First-principles data

Crystal	Symmetry	Case	Theory	Remark	Result
theta-Al2O3	C2/m, monoclinic	diffusion of interstitial Si, path: the lowest for long-range travel along one line, charge 0	DFT (PBEsol)	not checked against measurements	diffusion energy barrier 0.26 eV; activation volume for migration (positive when the barrier increases with pressure) -1.4 Å^3; biaxial strain sensitivity of the activation energy for migration, (001) plane, tension positive 21 meV/%; dE_m/dε (uniaxial stress ∥ [100], tensile ε > 0) -15 meV/%
Mg+W co-substituted Hf0.5Zr0.5O2 with the tetragonal P42/nmc structure (cation-site fractions: 6.25% Mg, 6.25% W)	-	σ = 0, single SQS configuration, Hf14Zr14Mg2W2O64	DFT (LDA)	the same calculation in r2SCAN+rVV10 missed its lab check; the tetragonal cell is distorted, and is tetragonal only on average	total energy difference with respect to the polar Pca2_1 polymorph 27.1 meV per formula unit
conversion of adsorbed CpRh(cod) into adsorbed (cod)Rh(cyclo[CCHCHCHCH]) plus adsorbed H on rhodium (100)	-	cod: 1,5-cyclooctadiene	rev-vdW-DF2	-	C-H separation at the saddle point for the dissociating bond 1.61 Å; transition-state imaginary-mode wavenumber with immobile slab atoms, sign dropped 809 1/cm; transition-state net Bader charge of the adsorbate -0.05 e; ΔZPE‡ (forward) -0.16 eV
a 4-atom Nb cluster on TiN(111), with a full layer of NH in the places of the next N	-	lowest form found, unreacted with the surface	DFT (PBEsol)	the same calculation in r2SCAN+rVV10 missed its lab check; a much lower form may have been missed; a larger cell may hold a lower, longer shape; rests on an intact structure that is metastable against reacting with the surface; an idealized termination	energy per atom to break the cluster up completely into isolated adatoms on the surface 0.27 eV; dissociation energy for loss of one atom as an isolated adatom 0.23 eV; energy per atom relative to the bulk metal 1.68 eV; dissociation energy into adsorbed 2-atom and 2-atom clusters 0.50 eV